DFT results

Crystal & Symmetry & System & Functional & Remark & Result \\
\hline
rutile CoF2 & - & - & LDA+U & - & theoretical ε(lowest unoccupied) − ε(highest occupied) 3.046 eV \\
Sn4Pb2S3Se3 & Pm & neutral tin antisite on the lead site (next to 4 S and 2 Se), 24-atom cell & HSE06@PBE & doubtful: the k-points may have missed a band edge, or a crossing of bands & theoretical ε(lowest unoccupied) − ε(highest occupied) 0.000 eV \\
In6P5As & P1 & selenium on the phosphorus site (site 4 of 5), 1 in 10 & PBE & - & theoretical ε(lowest unoccupied) − ε(highest occupied) 0.000 eV \\
SnSi4C5 & R3m & neutral carbon vacancy (site 4 of 5), 30-atom cell & GFN1-xTB (tight binding) & - & theoretical ε(lowest unoccupied) − ε(highest occupied) 0.400 eV \\
GeSi3 & R-3m & neutral silicon vacancy (next to 3 Ge and 1 Si), 32-atom cell & MS2 & - & theoretical ε(lowest unoccupied) − ε(highest occupied) 0.000 eV \\
AlScN2 & C2/m & neutral nitrogen vacancy (next to 4 Al and 2 Sc), 32-atom cell & LDA & - & theoretical ε(lowest unoccupied) − ε(highest occupied) 0.000 eV \\
BSbO4 & I-4 & neutral antimony vacancy, 24-atom cell & HSE06 & - & theoretical ε(lowest unoccupied) − ε(highest occupied) 0.321 eV; net spin magnetisation per cell 5 Bohr magnetons; largest on-site spin moment 1.064 Bohr magnetons \\
AlGa3InSb5 & Cm & tellurium on the antimony site (next to 1 Ga and 3 In), 1 in 15 & revTPSS & - & theoretical ε(lowest unoccupied) − ε(highest occupied) 0.000 eV \\
SnGe13Si2 & P3m1 & neutral interstitial hydrogen, 64-atom cell & r²SCAN & - & theoretical ε(lowest unoccupied) − ε(highest occupied) 0.000 eV \\
Ge9Si7 & Pm & neutral germanium vacancy (site 5 of 9), 32-atom cell & GFN1-xTB (tight binding) & - & theoretical ε(lowest unoccupied) − ε(highest occupied) 0.000 eV \\
ScIn3AlN5 & R3m & C substituting for N (site 5 of 5), 1 in 15 & HSE06 & - & theoretical ε(lowest unoccupied) − ε(highest occupied) 0.843 eV; net spin magnetisation per cell 1 Bohr magnetons; largest on-site spin moment 0.376 Bohr magnetons \\
MoW2Si6 & C222 & neutral molybdenum vacancy, 36-atom cell & PBEsol & - & theoretical ε(lowest unoccupied) − ε(highest occupied) 0.000 eV \\
In4N3P & P-43m & neutral phosphorus vacancy, 32-atom cell & PBEsol & - & theoretical ε(lowest unoccupied) − ε(highest occupied) 0.000 eV \\
GeSi2 & Cm & neutral germanium vacancy (site 1 of 4), 36-atom cell & vdW-DF-C09 & - & theoretical ε(lowest unoccupied) − ε(highest occupied) 0.000 eV \\
GaInO3 & Cm & mercury on the indium site (6-fold site), 1 in 6 & PBE0 & - & theoretical ε(lowest unoccupied) − ε(highest occupied) 1.952 eV; net spin magnetisation per cell 1 Bohr magnetons; largest on-site spin moment 0.247 Bohr magnetons \\
Ge3Si & R3m & antimony on the silicon site, 1 in 7 & PBEsol & - & theoretical ε(lowest unoccupied) − ε(highest occupied) 0.000 eV \\
zinc-blende InAs & F-43m & Mg substituting for In, 25% Mg & PW91 & - & theoretical ε(lowest unoccupied) − ε(highest occupied) 0.000 eV \\
GaIn3N4 & P3m1 & carbon on the nitrogen site (site 2 of 4), 25% C & HSE06 & - & theoretical ε(lowest unoccupied) − ε(highest occupied) 0.000 eV \\
AlGa2InSb4 & P1 & neutral gallium antisite on the aluminum site, 32-atom cell & r²SCAN & - & theoretical ε(lowest unoccupied) − ε(highest occupied) 0.162 eV \\
Ga3PAsSb & P3m1 & tin on the gallium site (next to 1 As and 3 P), 1 in 12 & HSE06 & - & theoretical ε(lowest unoccupied) − ε(highest occupied) 0.000 eV \\
NbTa3O10 & Cm & nitrogen on the oxygen site (site 4 of 8), 5% N & HSE06@PBE & - & theoretical ε(lowest unoccupied) − ε(highest occupied) 2.175 eV; net spin magnetisation per cell 1 Bohr magnetons; largest on-site spin moment 0.246 Bohr magnetons \\
Sc4Y3N7 & R3m & aluminum on the scandium site (site 2 of 4), 1 in 12 & PBEsol & doubtful: it relaxed to a cell whose proportions differ from the given one's by over 8% & theoretical ε(lowest unoccupied) − ε(highest occupied) 0.000 eV \\
In2Ga3AsN4 & P1 & Be substituting for Ga (site 1 of 3), 1 in 9 & PBE0 & - & theoretical ε(lowest unoccupied) − ε(highest occupied) 1.177 eV; net spin magnetisation per cell 1 Bohr magnetons; largest on-site spin moment 0.231 Bohr magnetons \\
alpha-Al2O3 & R-3c & W substituting for Al, 1 in 16 & PBE0@PBE & - & theoretical ε(lowest unoccupied) − ε(highest occupied) 4.073 eV; net spin magnetisation per cell 3 Bohr magnetons; largest on-site spin moment 2.061 Bohr magnetons \\
TiZrS4 & P-3m1 & arsenic on the sulfur site (next to 3 Ti), under +1% of biaxial strain in the (0001) plane, 6.25% As & PBE+D3(BJ) & - & theoretical ε(lowest unoccupied) − ε(highest occupied) 0.000 eV \\
AlGa3N3P & Cm & - & LDA+U & - & theoretical ε(lowest unoccupied) − ε(highest occupied) 0.061 eV \\
SnHfSSe3 & P3m1 & chlorine on the sulfur site, 1 in 4 & PBE & - & theoretical ε(lowest unoccupied) − ε(highest occupied) 0.000 eV \\
SnGeSi8 & R3m & neutral interstitial copper, 30-atom cell & PBE & - & theoretical ε(lowest unoccupied) − ε(highest occupied) 0.000 eV \\
ZnCu2GeTe4 & I-42m & indium on the zinc site, 1 in 4 & PW91 & - & theoretical ε(lowest unoccupied) − ε(highest occupied) 0.000 eV \\
Fe2CdO4 & I41/amd & chromium on the iron site, 1 in 8 & LDA & doubtful: the moment doesn't fit the electron count, so bands are partly filled on this k-mesh & theoretical ε(lowest unoccupied) − ε(highest occupied) 0.000 eV \\
ZnMg5Se6 & P4/mmm & gallium on the zinc site, 1 in 4 & AM05 & - & theoretical ε(lowest unoccupied) − ε(highest occupied) 0.000 eV \\
WMoS2Se2 & P3m1 & neutral S vacancy (site 2 of 4), 36-atom cell & PBE+D3(BJ) & - & theoretical ε(lowest unoccupied) − ε(highest occupied) 0.052 eV \\